At the DFT-PBEsol level, Cs3RbBr4 (cesium rubidium bromide) in Im-3m shows a static dielectric constant of 8.7.